When the process e⁻ + Ir(CO)3(NO) → Ir(CO)3⁻ + NO (DEA, gas phase) is calculated with r²SCAN-D4//ωB97X-D3(BJ) (remark: not checked against measurements), the thermochemical threshold energy at 0 K is -0.33 eV.

We ran HSE06 on r²SCAN geometries on a Ga atom (bonded to 5 O; 3.63 Å from the defect) at an O vacancy holding one H (charge +1; as H on metal; the missing O was bonded to 1 In and 3 Zn; nearest metals Zn at 1.9 Å, Zn at 1.9 Å, Zn at 2.3 Å, In at 2.4 Å and Ga at 3.6 Å) in amorphous InGaZnO4 (cooled at 270 K/ps) (remark: such values missed their lab check; a learned potential made the glass) and found that its quadrupole coupling C_Q of ⁷¹Ga is -20.4 MHz.

We ran ωB97X-D3(BJ) on gaseous RhOCl2 (name: dichlorooxorhodium) and found that its Hirshfeld charge on the Rh atom is 0.55 e, its Hirshfeld charge on the O atom is -0.19 e, its Hirshfeld charge on each Cl atom is -0.18 e, its Hirshfeld spin population on the Rh atom is 0.55, its Hirshfeld spin population on the O atom is 0.43 and its Hirshfeld spin population on each Cl atom is 0.01.

We ran r²SCAN-D4//ωB97X-D3(BJ) on gaseous Zn(NH2)2 (name: diamidozinc) (remark: not checked against measurements) and found that its vertical ionization energy is 8.63 eV and its adiabatic ionization energy is 8.15 eV.

When gaseous RuI2(CO)3 (name: tricarbonyldiiodoruthenium) is calculated with ωB97M-V without VV10//ωB97X-D3(BJ), the dipole moment is 0.50 D.

When a surface Ru atom (bonded to 6 Al and 4 Ru, and to O of the adsorbate; 0.1 Å above the adsorbate-free surface's top heavy atom) beside intact adsorbed SiMe3(OMe) on clean RuAl(110) slab (1.00 nm⁻² coverage) is calculated with RPBE ΔSCF on r²SCAN+rVV10 geometries (remark: its lab check passed, but had no case like this; its calibration, in a metal, may not carry over; at best metastable, as a reacted form is lower), the core-level Ru 3d5/2 binding energy (from the Fermi level, calibrated to one measured line) is 278.76 eV.

When loss of neutral OH from gas-phase Ag(OH)⁺ to give Ag⁺ is calculated with ωB97M-V//ωB97X-D3(BJ) (remark: not checked against measurements), the dissociation energy at 0 K is 0.91 eV.

When the reaction Ta-O + NH3 → Ta-NH2 + H-O of one molecule with one Ta-O bond in amorphous Ta2O5 (at one 2.07 Å bond picked as typical, with the attacked Ta bonded to 6 O, and the leaving O to 3 Ta at angles of 106° and 106° to the bond) is calculated with transition-state theory on r²SCAN+rVV10 (remark: not checked against measurements; a learned potential made the glass; other bonds change too; may be several orders of magnitude too high; the search is unsure in glasses with a metal; includes the molecule's move from another atom, where it may react more easily; rough, as the saddle's unstable mode wasn't resolved; the attacked bond doesn't fully break; a higher saddle may lie on the way; no tunnelling or back reaction), the log10 of the rate constant in s⁻¹ (once the molecule is beside the bond, 25 °C) is -7.9.